| Crystal | Space group | System | Theory | Electron affinity (EA) [eV] |
|---|---|---|---|---|
| Y2Sc2AlN5 | C2/m | (100) surface, 18.8 Å film | HSE12s | 2.65 |